rev-vdW-DF2 run on SiH3 on Cu(111) finished: net Bader charge on the adsorbate = -0.01 e, work function change on adsorption (one adsorbate per 0.9 nm²) = -0.15 eV, highest harmonic wavenumber of the adsorbate = 2109 cm-1
r2SCAN+rVV10 run on AlCl3 adsorbed on bare TaC(100), coverage 0.78 per nm², intact finished: net Bader charge on the adsorbate = 0.00 e, work function change on adsorption = 0.40 eV
r2SCAN+rVV10 run on adsorbed CF3COOH on unpassivated Ge(100) with a p(2×2) buckled-dimer reconstruction, not dissociated, surface concentration 0.78E14 cm-2 finished: net Bader charge on the adsorbate = -0.97 e, vacuum level shift on adsorption = 0.32 eV
rev-vdW-DF2 run on C2 on Mo(111) finished: net Bader charge on the adsorbate = -1.67 e, work function change on adsorption (one adsorbate per 1.2 nm²) = 0.07 eV, highest harmonic wavenumber of the adsorbate = 1119 cm-1
r2SCAN+rVV10 run on adsorbed CHF3 on rutile TiO2(110) after chlorination to 2.6 terminal plus 2.6 bridging Cl per nm², not dissociated, surface concentration 0.87E14 cm-2 finished: net Bader charge on the adsorbate = -0.01 e, vacuum level shift on adsorption = -0.22 eV
r2SCAN+rVV10 run on AlCl3/W(110), clean surface, not dissociated, surface concentration 0.88E14 cm-2 (remark: at best metastable, as a reacted form is lower in r2SCAN+rVV10) finished: net Bader charge on the adsorbate = -0.32 e, work function change on adsorption = 0.29 eV
rev-vdW-DF2 run on CH bound to the silicon-terminated (10-11) face of hexagonal-phase MoSi2 finished: net Bader charge on the adsorbate = -1.75 e, work function change on adsorption (one adsorbate per 1.07 nm²) = -0.14 eV, highest harmonic wavenumber of the adsorbate = 3032 cm-1
r2SCAN+rVV10 run on SnMe4 adsorbed on α-cristobalite SiO2(101) with 4.9 single silanols per nm², not dissociated, surface concentration 0.61E14 cm-2 finished: net Bader charge on the adsorbate = 0.03 e, vacuum level shift on adsorption = -0.13 eV
rev-vdW-DF2 run on adsorbed ScI on Al/Sc-terminated Al3Sc(111) finished: net Bader charge on the adsorbate = 0.50 e, work function change on adsorption (one adsorbate per 1.16 nm²) = -0.35 eV, highest harmonic wavenumber of the adsorbate = 232 cm-1
r2SCAN+rVV10 run on ZnMe2 adsorbed on bare cubic TaN(100), distorted, not dissociated, surface concentration 0.65E14 cm-2 (remark: the thin slab distorts; the surface is metastable, as it has a lower form) finished: net Bader charge on the adsorbate = -0.13 e, work function change on adsorption = -0.08 eV
r2SCAN+rVV10 run on clean C54-TiSi2(001) with adsorbed N2, not dissociated, surface concentration 0.64E14 cm-2 (remark: the thin slab distorts; the surface is metastable, as it has a lower form; a bond of the surface opens) finished: net Bader charge on the adsorbate = -2.61 e, work function change on adsorption = 0.12 eV
rev-vdW-DF2 run on adsorbed Ti(HBr)(NH)Br3 on N/Ti-terminated TiN(100) finished: net Bader charge on the adsorbate = -1.02 e, work function change on adsorption (one adsorbate per 1.07 nm²) = 0.78 eV, highest harmonic wavenumber of the adsorbate = 3401 cm-1
r2SCAN+rVV10 run on AlH3(NMe3) adsorbed on bare NiAl(110), not dissociated, surface concentration 1.08E14 cm-2 finished: net Bader charge on the adsorbate = 0.46 e, work function change on adsorption = -1.85 eV
rev-vdW-DF2 run on CO adsorbed on the Ru(0001) surface precovered with 7.9 × 10^14 O atoms/cm², lateral cell area: 1.02 nm² finished: net Bader charge on the adsorbate = -0.13 e, work function change on adsorption = 0.10 eV, highest harmonic wavenumber of the adsorbate = 2000 cm-1
r2SCAN+rVV10 run on GaMe3 adsorbed on hydroxylated bixbyite In2O3(111), with 3.4 bridging OH per nm², coverage 0.56 per nm², intact (remark: at best metastable, as a reacted form is lower in r2SCAN+rVV10) finished: net Bader charge on the adsorbate = -0.07 e, vacuum level shift on adsorption = 0.33 eV
rev-vdW-DF2 run on CH2CHC on Ni(111) finished: net Bader charge on the adsorbate = -0.49 e, work function change on adsorption (one adsorbate per 0.85 nm²) = -0.47 eV, highest harmonic wavenumber of the adsorbate = 3045 cm-1
r2SCAN+rVV10 run on trimethyl(pyrrolidino)silane adsorbed on bare monoclinic WO3(001), not dissociated, surface concentration 0.92E14 cm-2 (remark: the gap nearly closes, so it's sensitive to the cell and method; at best metastable, as a reacted form is lower in r2SCAN+rVV10) finished: net Bader charge on the adsorbate = 0.43 e, vacuum level shift on adsorption = -1.55 eV, magnitude of the adsorbate's Hirshfeld spin moment = 0.39 μB
r2SCAN+rVV10 run on octafluorocyclobutane adsorbed on Si(100)-(2×1), with one H on each dimer atom, not dissociated, surface concentration 0.85E14 cm-2 finished: net Bader charge on the adsorbate = -0.05 e, vacuum level shift on adsorption = 0.01 eV
rev-vdW-DF2 run on Mo(cyclo[CCHCHCHCH])Cp adsorbed on Mo/N-terminated β-Mo2N(001) finished: net Bader charge on the adsorbate = -1.05 e, work function change on adsorption (one adsorbate per 1.62 nm²) = -0.41 eV, highest harmonic wavenumber of the adsorbate = 3138 cm-1
r2SCAN+rVV10 run on atomic H adsorbed on Pt(111), with a quarter layer of O in fcc hollows (2×2), surface coverage 0.94 /nm² (remark: the program warned about an electronic state) finished: net Bader charge on the adsorbate = 0.03 e, work function change on adsorption = -0.03 eV, magnitude of the adsorbate's Hirshfeld spin moment = 0.00 μB
r2SCAN+rVV10 run on pyrrole adsorbed on fluorinated α-Al2O3(0001), with 15.3 bridging F per nm², coverage 0.73 per nm², intact finished: net Bader charge on the adsorbate = 0.04 e, vacuum level shift on adsorption = 0.00 eV
rev-vdW-DF2 run on Si-terminated PtSi(011) slab (axes b < a < c) carrying adsorbed SiI3 (remark: a pose with a barely broken bond is lower; some starts fell apart, so it may be short-lived) finished: net Bader charge on the adsorbate = -0.13 e, work function change on adsorption (one adsorbate per 1.58 nm²) = -0.09 eV, highest harmonic wavenumber of the adsorbate = 370 cm-1
rev-vdW-DF2 run on adsorbed CHCC on Co/Si-terminated CoSi2(110) finished: net Bader charge on the adsorbate = -1.64 e, work function change on adsorption (one adsorbate per 1.21 nm²) = -0.10 eV, highest harmonic wavenumber of the adsorbate = 3015 cm-1
rev-vdW-DF2 run on SiH2OC(CF3)(CHC(CF3)(O)) adsorbed on the Ir (211) facet (remark: a pose with a barely broken bond is lower; some starts fell apart, so it may be short-lived) finished: net Bader charge on the adsorbate = -0.13 e, work function change on adsorption (one adsorbate per 1.82 nm²) = 0.23 eV, highest harmonic wavenumber of the adsorbate = 3062 cm-1